1. tetragonal ordered Sn₀.₅Ge₀.₅S in P4/mmm, No. 123: DFT-LDA single-crystal elastic constant C44 22.35 GPa, ν_VRH 0.266, longitudinal sound velocity vl (polycrystalline) 4.877 km/s, isotropic aggregate VS 2.755 km/s, Debye temperature (elastic) 331.1 K